DFT results

Q: What does GGA-PBE give for N_O (site 3 of 4) in LaScSi2O7 in C2 (14.3% N)?
A: The net spin magnetization integrated over the cell is 1 μ_B and the maximum local spin moment is 0.533 μ_B.

Q: What does HSE give for neutral Al_P in GaAl3PAs3 in Pm (32-atom cell)?
A: The net spin magnetization integrated over the cell is 2 μ_B and the maximum local spin moment is 0.201 μ_B.

Task: estimate the GGA-PBE result for Al substituting for Ti in TiSnO4 in F-43m (1 in 4).
Answer: net spin magnetization integrated over the cell 1 μ_B and maximum local spin moment 0.204 μ_B

Q: What does GGA-PBE give for N_O in Li8HfO6 in R-3 (8.33% N)?
A: The net spin magnetization integrated over the cell is 0.999 μ_B and the maximum local spin moment is 0.504 μ_B.

Q: What does r²SCAN+rVV10 give for Pb_Ag in SrAgAs in P63/mmc (1 in 8) (remark: doubtful)?
A: The net spin magnetization integrated over the cell is 0.180 μ_B and the maximum local spin moment is 0.047 μ_B.

Q: What does GGA-PBEsol give for neutral Si_N in chalcopyrite MgSiN2 in I-42d (32-atom cell)?
A: The net spin magnetization integrated over the cell is 1 μ_B and the maximum local spin moment is 0.227 μ_B.

Q: What does SCAN give for a neutral Ge vacancy in GeSi5 in P3m1 (24-atom cell) (remark: doubtful)?
A: The net spin magnetization integrated over the cell is 0.221 μ_B and the maximum local spin moment is 0.104 μ_B.

Task: estimate the MS2 result for a neutral Pb vacancy in rock-salt PbTe in Fm-3m (32-atom cell) (remark: doubtful: the moment doesn't fit the electron count, so bands are partly filled on this k-mesh).
Answer: net spin magnetization integrated over the cell 0.803 μ_B and maximum local spin moment 0.060 μ_B

Task: estimate the GGA-PBEsol result for Cu_Zn (site 1 of 4) in MgZn2O3 in P3m1 (1 in 12).
Answer: net spin magnetization integrated over the cell 1 μ_B and maximum local spin moment 0.563 μ_B

Task: estimate the PW91 result for N_O (site 5 of 5) in NaH3SO5 in Cc (10% N).
Answer: net spin magnetization integrated over the cell 1 μ_B and maximum local spin moment 0.622 μ_B

Task: estimate the GGA-PBE result for neutral As_i in ordered InSb0.75As0.25 in P-43m (32-atom cell) (remark: doubtful: the moment doesn't fit the electron count, so bands are partly filled on this k-mesh).
Answer: net spin magnetization integrated over the cell 0.650 μ_B and maximum local spin moment 0.097 μ_B

Task: estimate the r²SCAN result for Mn_Zn (site 2 of 3) in ordered Mg0.25Zn0.75O in Cm (1 in 12).
Answer: net spin magnetization integrated over the cell 5 μ_B and maximum local spin moment 3.970 μ_B